DFT results

## zinc-blende InAs (space group F-43m), Y on In's site
DD-RSH-CAM results
distance from the Y atom to its nearest neighbour, As (charge 0): 2.71 Å
displacement of the Y atom from the lattice site (charge 0): 0.15 Å